Calculated properties

HSE12 gives C5N4 (R3c) (+1% biaxial strain in the (11-20) plane) a calculated direct gap E_g,dir of 8.177 eV and a median optical excitation energy of 10.90 eV.
PBEsol+D3(BJ) predicts that C4H6O2S2 (P-1, triclinic) has a calculated direct gap E_g,dir of 2.547 eV.